Si(100)-(2×1), with one H on each dimer atom, etch step (*Si)2(*SiH)SiH + OH(g) → (*Si)2(*SiH)Si• + H2O(g) (OH• taking H), 1.18 nm² cell
functional: HSE06-D3(BJ)//r2SCAN+rVV10 with a CCSD(T) cluster correction
remark: this method missed its lab check on barriers; no saddle was found; semilocal DFT tends to lower or remove radicals' barriers
overall barrier (largest rise from any state to a later one, desorption included): 0.20 eV